1. rock salt AlN with Ca on 4.17% of the cation sites and V on 2.08% of the cation sites, stress-free, one quasi-random Al45Ca2VN48 cell: r2SCAN+rVV10 volume per cation 16.96 Å3
2. AbA-CaC-stacked bilayer of Janus H-WSTe (Te-W-S, bottom to top) on MoSe2, stacking listed bottom to top, anions in uppercase, layers strained to a common in-plane lattice constant: LDA (remark: not checked against measurements) total energy relative to the AbA BcB configuration -12.55 meV per unit cell, spacing of the atomic planes bounding the van der Waals gap 3.217 Å, electrostatic potential difference (vacuum above minus vacuum below) -1135.8 mV, interlayer shear mode frequency in the rigid-layer approximation 19.3 1/cm, interlayer breathing mode of rigid layers 27.7 1/cm
3. Ru(acac)2* → Ru(CH3C(O)CHC(CH2)O)(acac)* + H* on Ru(10-15), acac: acetylacetonate: harmonic transition-state theory on RPBE//rev-vdW-DF2 log10(k_f/s⁻¹) at 200 °C 7.5, log10(k_f/s⁻¹) at 300 °C 8.3, log10(k_f/s⁻¹) at 400 °C 8.9, base-10 logarithm of the per-site reverse rate constant in s⁻¹ at 300 °C and unit coverages 2.8
4. bare (010) surface of NiSi (space group Pnma, b < a and b < c), surface Ni atom (bonded to 4 Si, and to 2 C of the adsorbate; 0.2 Å above the adsorbate-free surface's top heavy atom) beside reacted MgCp2 (split into C5H5Mg (on Ni) and C5H5 (on Ni and Si)), θ = 0.89 nm⁻²: PBEsol ΔSCF on r2SCAN+rVV10 geometries (remark: its lab check passed, but had no case like this; the thin slab distorts; the surface is metastable, as it has a lower form; its calibration, in a metal, may not carry over; other products may be lower) Ni 2p3/2 BE (vs. E_F, one-point calibration to experiment) 853.07 eV
5. one P atom filling a single Al vacancy 2.2 Å beneath the Al/Ir-terminated (110) facet of IrAl: rev-vdW-DF2 (remark: this method missed its lab check on pure metals) E_form(P_Al) with respect to PH3(g) − 3/2 H2(g) and solid Al 1.65 eV, energy of the impurity at this site relative to the same kind of site 4.4 Å deep (negative means more stable here) -0.79 eV
6. hydroxylated α-Al2O3(0001) surface with 15.3 bridging OH groups per nm², Al atom (in C2H6AlO3; bonded to O and C, and to 3 O of the surface) of the adsorbed product of the step O-AlMe2* + O3 → O-AlMe(OOOMe)* (earlier: AlMe3 monomer binds at O-H and loses Me as CH4), θ = 0.73 nm⁻²: HSE06 ΔSCF on r2SCAN+rVV10 geometries (remark: its lab check passed, but had no case like this; its calibration, in a metal, may not carry over; the product may have lower forms) Al 2p3/2 XPS binding energy referred to the vacuum level of the surface before adsorption and calibrated to a single measured peak 77.38 eV
7. underdense amorphous InGaZnO4 of density 4.75 g/cm³, O atom (bonded to 2 Ga and 1 Zn; 3.08 Å from the defect) at an O vacancy (charge 0; the missing O was bonded to 2 In and 1 Ga; nearest metals In at 1.7 Å, Ga at 1.7 Å, In at 1.8 Å, Zn at 3.4 Å and In at 3.8 Å): r²SCAN (remark: such values missed their lab check; a learned potential made the glass) C_Q(¹⁷O) 5.08 MHz, quadrupolar asymmetry parameter η_Q 0.56
8. diamond cubic Si (space group Fd-3m), Co on Si's site: r²SCAN (remark: this charge state isn't settled) r_min(Co–Si), charge state q = -1 2.18 Å, Co dopant offset from the lattice site at q = -1 0.26 Å